Calculated properties

1. tetragonal Nb5Se4 in I4/m, under biaxial strain of +2% in the (110) plane: HSE06 D(E) averaged from about 0.2 eV below to about 0.2 eV above EF 0.393 states/eV per atom